MgZn4S3Te2 in Imm2, -1% uniaxial strain along [100]; DFT-r2SCAN; lowest zone-centre optic mode frequency (negative when imaginary): 41.87 1/cm; average ε_∞: 5.981; n_∞ (orientational average): 2.446